Simulation summary

Compound; Space group; System; Functional; Result
orthorhombic SrPtO3; Imma; -; r2SCAN meta-GGA; "lattice parameter a 5.504 Å; lattice constant b 7.897 Å; length of lattice vector c 5.760 Å; D_calc 8.775 g cm⁻³; nearest-neighbor distance averaged over all atoms 2.110 Å"
orthorhombic VAl; Cmmm; -; r2SCAN meta-GGA; "lattice parameter a 3.558 Å; lattice constant b 3.908 Å; length of lattice vector c 4.038 Å; D_calc 4.609 g cm⁻³; nearest-neighbor distance averaged over all atoms 2.643 Å; average bond length from V to its 12 closest atoms 2.714 Å"
1T-PdSe2; -; +2% axial strain along [0001] at fixed cross-section; SCAN; "density of electronic states g(E) within roughly 0.2 eV on either side of the Fermi level 0.355 states/eV per atom; average Fermi velocity 4.704 10⁵ m/s"
orthorhombic tridymite (SiO2); C2221; biaxially strained by -1% in the (001) plane; r2SCAN+rVV10; "E_strain 0.642 meV atom⁻¹; avg. in-plane stress (+ = tension) -0.728 GPa"
orthorhombic RhGaS; Pmn21; -; PET-OMat-S (machine-learned potential); bulk elastic modulus 110 GPa
tetragonal Sc2Pt4Cu2B; I4/mmm; -; DFT-LDA; computed band gap 0.00 eV
cubic YScAuAg; F-43m; -; optB88-vdW; volume per atom 21.7 Å³ per atom
rhombohedral In5B2Sb3As4; R3m; -; DFT (PBEsol); volume per atom 26.2 Å³ per atom
trigonal ordered Ga0.5Al0.5P0.75Sb0.25; P3m1; -; r2SCAN meta-GGA; computed band gap 0.19 eV
trigonal ordered Mg0.5Zn0.5Se; P3m1; -; HLE17; m_e* 0.20 mₑ
hexagonal Hf4RuAlC2; P-6m2; -; vdW-DF3-opt2; enthalpy of formation -0.68 eV per atom
orthorhombic Si2Ge3C; Imm2; -; DFT (PBEsol); density of electronic states g(E) within roughly 0.2 eV on either side of the Fermi level 0.050 states/eV per atom
Lu10CuAu; I4/mmm; -; DFT (PBEsol); enthalpy of formation -0.14 eV per atom
trigonal LaInGe; P3m1; -; PET-OMAD-S (machine-learned potential); enthalpy of formation -0.62 eV per atom
orthorhombic Pb4SnS3Se2; Imm2; biaxially strained by -1% in the (100) plane; HSE06 hybrid DFT; "computed minimum vertical band gap 0.489 eV; E_strain 1.815 meV atom⁻¹; avg. in-plane stress (+ = tension) -1.078 GPa"
tetragonal ordered Mg0.8Zn0.2O; I4/mmm; -; TASK; m_e* 0.45 mₑ